Calculated properties

DFT-r2SCAN gives a neutral Ca vacancy in BaCa2P2 (P-3m1) (45-atom cell) a net spin moment of the cell of 2 μB and a largest spin moment on one atom of 0.391 μB. DFT-PBEsol gives a Ga-for-Sn substitution in GeLi2S4Sn (Cm) (1 in 4) (remark: doubtful) a substitution energy of 0.86 eV.